Simulation summary

Within ωB97M-V/SMD//B3LYP-D4, the intermediate of HO₂⁻-mediated oxidation of the Si–Ge bond of SiF₃–Ge(SiH₃)₃, a cluster model of SiGe, in water (3 further explicit waters, etchant at 1 mol/L, multistep oxidation; at this point: adduct) is found to have a Wiberg bond index of the Si–Ge bond to the leaving group of 0.80, an IAO atomic charge at the Si centre of 1.73 e, an intrinsic atomic orbital (IAO) charge of the departing germanium of -0.38 e and a Wiberg bond index of the newly formed Si–O bond of 0.56. Within ωB97M-V/SMD//B3LYP-D4, the first transition state in the aqueous cleavage of the Si-Ge bond of SiH-Ge at a corner of a ten-atom cage cut from silicon and capped with H, as on a (111) face, with Si elsewhere (a cluster model of SiGe) by HF2⁻ (3 further explicit waters, etchant at 1 mol/L, associative path; at this point: Si-F forms) is found to have a Wiberg bond index of the Si–Ge bond to the leaving group of 0.82, an IAO atomic charge at the Si centre of 0.30 e, an intrinsic atomic orbital (IAO) charge of the departing germanium of -0.05 e and a Wiberg index for the partially formed Si-F bond of 0.18.